DFT results

We ran PBEsol+SOC on tetragonal ScNbMnFe (P4_2/mmc) and found that its net magnetic moment μ is 0.11 μ_B/atom. We ran OFR2 on B2 NiMn (Pm-3m) (-0.5% biaxial strain in the (001) plane) and found that its net magnetic moment μ is 2.24 μ_B/atom. When CrFePt6 (P4/mmm) (+1.6% biaxial strain in the (110) plane) is calculated with vdW-DF-cx, the net magnetic moment μ is 0.92 μ_B/atom. We ran LDA+SOC on Bi2RuNiO6 (P4/mmm) and found that its net magnetic moment μ is 0.18 μ_B/atom. We ran PBEsol+U on tetragonal SmNiRuGe2 (I-4m2) (at 1.5 GPa) and found that its net magnetic moment μ is 1.21 μ_B/atom. We ran PBEsol+SOC on CaFe2Si2 (I4/mmm) (-3% uniaxial strain along [001]) and found that its net magnetic moment μ is 0.00 μ_B/atom. When hexagonal Fe3SnTe2 (P6_3/mmc) is calculated with rVV10+SOC, the net magnetic moment μ is 1.09 μ_B/atom. When monoclinic Ca2RuSbO6 (C2/m) is calculated with HSE, the net magnetic moment μ is 0.10 μ_B/atom. We ran r²SCAN on Sr2Co4CuSb3 (P-4m2) (on the lattice of Sr2Rh4CuSb3) and found that its net magnetic moment μ is 0.67 μ_B/atom. When trigonal RbCrVCl6 (P-31m) is calculated with v2-sregTM, the net magnetic moment μ is 0.67 μ_B/atom. When Li2ReCl6 (P-31m) is calculated with HSE (remark: not the ground state), the net magnetic moment μ is 0.33 μ_B/atom. We ran r²SCAN+rVV10 on tetragonal Co3GeTe4 (I-42m) and found that its net magnetic moment μ is 0.88 μ_B/atom. We ran LDA on monoclinic NiMn2S4 (C2/m) (remark: not the ground state) and found that its net magnetic moment μ is 0.20 μ_B/atom. When monoclinic Cu2Ni2TeO6 (C2/m) is calculated with vdW-DF-cx+U, the net magnetic moment μ is 0.36 μ_B/atom. When rhombohedral RbIn2TiCl6 (R3) (+1.5% biaxial strain in the (0001) plane) is calculated with r²SCAN, the net magnetic moment μ is 0.10 μ_B/atom. When Cs2PuO2Br4 (C2/m) is calculated with GGA-PBEsol, the net magnetic moment μ is 0.22 μ_B/atom. We ran LDA on monoclinic BaCoSeSO8 (Cm) (spins up-up-down) and found that its net magnetic moment μ is 0.08 μ_B/atom. When trigonal PdCo2PtIn2 (P3m1) is calculated with PBEsol+SOC (remark: doubtful: the cells may differ in a second way, such as a distortion that only some of them made, so their differences needn't come from the stated change), the net magnetic moment μ is 0.44 μ_B/atom. When orthorhombic MnB4 (Pnnm) (+3% biaxial strain in the (100) plane) is calculated with GGA-PBEsol, the net magnetic moment μ is 0.12 μ_B/atom. When trigonal MnIr3Al2 (P-3m1) (spins up-down-up-down) is calculated with N12, the net magnetic moment μ is 0.00 μ_B/atom. We ran LDA on tetragonal MnPb2 (I4/mcm) (remark: not the ground state) and found that its net magnetic moment μ is 0.88 μ_B/atom. We ran LDA on rhombohedral Mn2S3 (R-3c) (at 4.5 GPa) and found that its net magnetic moment μ is 0.00 μ_B/atom. When cubic Co13Sn3 (Pm-3m) is calculated with GGA-PBEsol, the net magnetic moment μ is 1.14 μ_B/atom. We ran r²SCAN on cubic Cs2RuI6 (Fm-3m) (on the lattice of Rb2RuI6) and found that its net magnetic moment μ is 0.22 μ_B/atom.